First-principles data

A neutral missing chromium atom (v_Cr) (next to 4 Cr and 8 Ni) in Cr3Ni5 (#65) (32-site supercell, μ_Ni at the Ni-rich limit) was studied in DFT-PBEsol (remark: doubtful), where its formation energy E_f equals 2.0 eV.

A neutral Zn-on-Cd antisite in MgCd2ZnSe4 (P-42m) (32-atom cell, from the pure elements) was studied in WC (remark: doubtful: it includes the strain energy of another functional's geometry), where its formation energy E_f equals 0.0 eV.

Neutral mercury on the aluminum site (Hg_Al) in AlHg2KS4 (#23) (32-atom simulation cell, with respect to the elemental phases) was studied in DFT-HSE06 (remark: doubtful: it includes the strain energy of another functional's geometry), where its formation energy E_f equals 4.6 eV.

A neutral missing oxygen atom (v_O) (next to 2 Ti) in O6Pb2TiZr (#99) (30-atom simulation cell, with respect to the elemental phases) was studied in DFT-r2SCAN, where its formation energy E_f equals 5.1 eV.

A neutral missing niobium atom (v_Nb) in Ba3Nb2O9Ti (#164) (30-atom simulation cell, with respect to the elemental phases) was studied in DFT-r2SCAN, where its formation energy E_f equals 5.8 eV.

Within rSCAN, a neutral missing germanium atom (v_Ge) (site 4 of 9) in Ge9Si7 (#8) (48-site supercell, μ_Si at the Si-rich limit) (remark: doubtful: it includes the strain energy of another functional's geometry) is found to have a formation energy E_f of 3.4 eV.

A neutral missing phosphorus atom (v_P) in CoPTa4 (#97) (24-atom simulation cell, with respect to the elemental phases) was studied in SCAN+rVV10 (remark: doubtful: it includes the strain energy of another functional's geometry), where its formation energy E_f equals 5.6 eV.

Within r2SCAN+rVV10, a neutral missing rubidium atom (v_Rb) in F6KMnRb (#216) (36-atom simulation cell, with respect to the elemental phases) is found to have a formation energy E_f of 7.5 eV.

A neutral missing magnesium atom (v_Mg) (next to 12 Mg) in Mg7Sc (#139) (72-site supercell, μ_Mg at the Mg-rich limit) was studied in PET-MAD-S 1.6 (machine-learned potential), where its formation energy E_f equals 0.9 eV.

A neutral missing arsenic atom (v_As) (8-fold site) in As3SiTi2 (#115) (48-atom simulation cell, with respect to the elemental phases) was studied in optB86b-vdW (remark: doubtful: it includes the strain energy of another functional's geometry), where its formation energy E_f equals 1.4 eV.

Within DFT-r2SCAN, neutral arsenic on the aluminum site (As_Al) (next to 1 As and 3 P) in Al4As5In4P3 (#8) (32-atom simulation cell, with respect to the elemental phases) is found to have a formation energy E_f of 2.7 eV.

Within vdW-DF2, a neutral Zn vacancy (next to 3 Se and 1 Te) in Cd3Zn2Se4Te (R3m) (40-atom cell, from the pure elements) (remark: doubtful: it includes the strain energy of another functional's geometry) is found to have a formation energy E_f of 1.6 eV.

Within DFT-r2SCAN, the neutral nitrogen interstitial (N_i) in CaP4Ru6 (#187) (33-atom simulation cell, with respect to the elemental phases) is found to have a formation energy E_f of 1.8 eV.

A neutral missing oxygen atom (v_O) in InOY3 (#194) (30-atom simulation cell, with respect to the elemental phases) was studied in DFT-r2SCAN, where its formation energy E_f equals 6.4 eV.

A neutral missing strontium atom (v_Sr) (site 1 of 2) in GeSe4Sr3 (#31) (32-atom simulation cell, with respect to the elemental phases) was studied in r2SCAN+rVV10 (remark: doubtful: it includes the strain energy of another functional's geometry), where its formation energy E_f equals 5.2 eV.

Within DFT-r2SCAN, neutral chromium on the cobalt site (Cr_Co) in CoCr2 (#139) (27-site supercell, μ_Co at the Co-rich limit) is found to have a formation energy E_f of 0.6 eV.